{"formula": "UCI", "sg": "C2/m, no. 12", "xc": "r²SCAN+rVV10", "uranium 6d occupation number per atom": 2.4, "uranium 5f occupation number per atom": 2.9, "occupied U 5f band centre relative to EF [eV]": -0.80, "carbon 2p occupation number per atom": 2.9, "iodine 5p occupation number per atom": 5.1, "occupied I 5p band centre relative to EF [eV]": -3.73}
{"formula": "Sc4Ru7As6", "sg": "Im-3m, no. 229", "xc": "DFT-r2SCAN", "arsenic 4p occupation number per atom": 3.6, "occupied As 4p band centre relative to EF [eV]": -4.62}
{"formula": "Ti2Fe3Ir", "sg": "P63/mmc", "xc": "DFT-r2SCAN", "titanium 3d occupation number per atom": 2.9, "occupied Ti 3d band centre relative to EF [eV]": -2.14, "iron 3d occupation number per atom": 6.7, "occupied Fe 3d band centre relative to EF [eV]": -2.86, "iridium 5d occupation number per atom": 8.0, "occupied Ir 5d band centre relative to EF [eV]": -3.88}
{"formula": "LiCuPu2O2Se2", "sg": "P-4m2, no. 115", "xc": "DFT-r2SCAN", "oxygen 2p occupation number per atom": 4.7, "occupied O 2p band centre relative to the VBM [eV]": -4.96, "selenium 4p occupation number per atom": 4.8, "occupied Se 4p band centre relative to the VBM [eV]": -3.97}
{"formula": "Y3Zn2In2", "sg": "C2/m", "xc": "DFT-r2SCAN", "yttrium 4d occupation number per atom": 2.1, "occupied Y 4d band centre relative to EF [eV]": -1.66, "zinc 3d occupation number per atom": 9.9, "occupied Zn 3d band centre relative to EF [eV]": -7.28, "indium 5s occupation number per atom": 1.2, "occupied In 5s band centre relative to EF [eV]": -5.63}
{"formula": "K3La2ScSe6", "sg": "C2/m, no. 12", "xc": "r²SCAN+rVV10", "potassium 3p occupation number per atom": 6.0, "occupied K 3p band centre relative to the VBM [eV]": -13.00, "lanthanum 5d occupation number per atom": 1.8, "lanthanum 4f occupation number per atom": 0.2, "occupied La 4f band centre relative to the VBM [eV]": -0.76, "scandium 3d occupation number per atom": 1.5}
{"formula": "KTi3Bi5", "sg": "P6/mmm, no. 191", "xc": "r²SCAN+rVV10", "potassium 3p occupation number per atom": 6.0, "occupied K 3p band centre relative to EF [eV]": -15.43, "titanium 3d occupation number per atom": 3.0, "occupied Ti 3d band centre relative to EF [eV]": -1.28, "bismuth 6s occupation number per atom": 1.8, "occupied Bi 6s band centre relative to EF [eV]": -10.90}
{"formula": "Y4NiCr3O12", "sg": "P-1, no. 2", "xc": "r²SCAN+U", "oxygen 2p occupation number per atom": 5.0, "occupied O 2p band centre relative to the VBM [eV]": -3.33}
{"formula": "Sn8Sb3", "sg": "R-3m", "xc": "r²SCAN+rVV10", "tin 5s occupation number per atom": 1.5, "occupied Sn 5s band centre relative to EF [eV]": -6.94, "tin 5p occupation number per atom": 2.4, "occupied Sn 5p band centre relative to EF [eV]": -3.19, "antimony 5s occupation number per atom": 1.7, "occupied Sb 5s band centre relative to EF [eV]": -9.20}
{"formula": "Na2CaI2Br2", "sg": "C2/m, no. 12", "xc": "r²SCAN+rVV10", "iodine 5p occupation number per atom": 5.7, "occupied I 5p band centre relative to the VBM [eV]": -1.17, "bromine 4p occupation number per atom": 5.7, "occupied Br 4p band centre relative to the VBM [eV]": -2.59}
{"formula": "RbPbCuBr4", "sg": "P21/m, no. 11", "xc": "r²SCAN+rVV10", "rubidium 4p occupation number per atom": 6.0, "occupied Rb 4p band centre relative to the VBM [eV]": -10.89, "lead 6s occupation number per atom": 2.0, "occupied Pb 6s band centre relative to the VBM [eV]": -7.80, "lead 6p occupation number per atom": 1.4, "copper 3d occupation number per atom": 9.8}
{"formula": "MgInSn2", "sg": "Cmcm, no. 63", "xc": "DFT-r2SCAN", "tin 5p occupation number per atom": 2.7, "occupied Sn 5p band centre relative to EF [eV]": -2.86}
{"formula": "Mg2MnSnO6", "sg": "R3", "xc": "r²SCAN+U", "manganese 3d occupation number per atom": 4.8, "occupied Mn 3d band centre relative to the VBM [eV]": -3.48, "tin 5s occupation number per atom": 0.6, "occupied Sn 5s band centre relative to the VBM [eV]": -6.36, "tin 5p occupation number per atom": 0.9, "occupied Sn 5p band centre relative to the VBM [eV]": -3.83}
{"formula": "CaAgO2", "sg": "Cmmm, no. 65", "xc": "DFT-r2SCAN", "silver 4d occupation number per atom": 9.5, "occupied Ag 4d band centre relative to EF [eV]": -3.80, "oxygen 2p occupation number per atom": 5.2, "occupied O 2p band centre relative to EF [eV]": -2.95}
{"formula": "C20H22N2NiO10S2", "sg": "P-1", "xc": "r²SCAN+rVV10", "nitrogen 2p occupation number per atom": 3.6, "occupied N 2p band centre relative to the VBM [eV]": -5.14, "hydrogen 1s occupation number per atom": 0.6, "occupied H 1s band centre relative to the VBM [eV]": -6.71, "nickel 3d occupation number per atom": 8.3, "occupied Ni 3d band centre relative to the VBM [eV]": -1.47}
{"formula": "Co3Au2Ga8", "sg": "Cmmm", "xc": "DFT-r2SCAN", "cobalt 3d occupation number per atom": 8.0, "occupied Co 3d band centre relative to EF [eV]": -1.77, "gold 5d occupation number per atom": 9.5, "occupied Au 5d band centre relative to EF [eV]": -5.65, "gallium 4s occupation number per atom": 1.1, "occupied Ga 4s band centre relative to EF [eV]": -7.04}
{"formula": "Na2TaPN4", "sg": "I-4, no. 82", "xc": "DFT-r2SCAN", "tantalum 5d occupation number per atom": 2.9, "occupied Ta 5d band centre relative to the VBM [eV]": -3.42, "phosphorus 3p occupation number per atom": 1.1, "occupied P 3p band centre relative to the VBM [eV]": -5.13, "nitrogen 2p occupation number per atom": 4.3, "occupied N 2p band centre relative to the VBM [eV]": -2.56}
{"formula": "Mn2FePd5", "sg": "I4/mmm, no. 139", "xc": "DFT-r2SCAN", "manganese 3d occupation number per atom": 5.4, "occupied Mn 3d band centre relative to EF [eV]": -3.21, "iron 3d occupation number per atom": 6.4, "occupied Fe 3d band centre relative to EF [eV]": -3.94, "palladium 4d occupation number per atom": 9.4, "occupied Pd 4d band centre relative to EF [eV]": -3.00}
{"formula": "C19H12O2S2", "sg": "C2/c, no. 15", "xc": "r²SCAN+rVV10", "sulfur 3p occupation number per atom": 3.7, "occupied S 3p band centre relative to the VBM [eV]": -3.61}
{"formula": "ScOF", "sg": "Pbca, no. 61", "xc": "DFT-r2SCAN", "scandium 3d occupation number per atom": 1.1, "occupied Sc 3d band centre relative to the VBM [eV]": -2.48, "oxygen 2p occupation number per atom": 5.0, "occupied O 2p band centre relative to the VBM [eV]": -1.32, "fluorine 2p occupation number per atom": 5.6, "occupied F 2p band centre relative to the VBM [eV]": -3.65}
{"formula": "Sc6C2O3N", "sg": "C2/m, no. 12", "xc": "DFT-r2SCAN", "scandium 3d occupation number per atom": 1.6, "occupied Sc 3d band centre relative to EF [eV]": -3.83, "carbon 2p occupation number per atom": 3.5, "occupied C 2p band centre relative to EF [eV]": -2.55, "oxygen 2p occupation number per atom": 5.0, "occupied O 2p band centre relative to EF [eV]": -6.09}
{"formula": "Cs2B12Br12", "sg": "R-3", "xc": "r²SCAN+rVV10", "cesium 5p occupation number per atom": 6.0, "occupied Cs 5p band centre relative to the VBM [eV]": -7.11, "boron 2p occupation number per atom": 2.3, "bromine 4p occupation number per atom": 5.2, "occupied Br 4p band centre relative to the VBM [eV]": -1.76}
{"formula": "Ba4SiTeI2", "sg": "P2/m, no. 10", "xc": "r²SCAN+rVV10", "tellurium 5p occupation number per atom": 5.4, "occupied Te 5p band centre relative to EF [eV]": -3.00, "iodine 5p occupation number per atom": 5.7, "occupied I 5p band centre relative to EF [eV]": -4.75}
{"formula": "C30H22Cl2CuN2O12", "sg": "P-1, no. 2", "xc": "r²SCAN+rVV10", "nitrogen 2p occupation number per atom": 4.1, "occupied N 2p band centre relative to the VBM [eV]": -6.06, "hydrogen 1s occupation number per atom": 0.6, "occupied H 1s band centre relative to the VBM [eV]": -6.00, "copper 3d occupation number per atom": 9.3, "occupied Cu 3d band centre relative to the VBM [eV]": -1.91}